{"formula": "V_O in a-InGaZnO4", "xc": "HISS", "remark": "a learned potential made the glass; leaves out levels buried in the valence band; some of its traps are shallow in r2SCAN, and may ionise in a larger cell", "site-to-site spread (SD) of the occupied defect Kohn-Sham eigenvalue, charge state 0 [eV]": 0.48}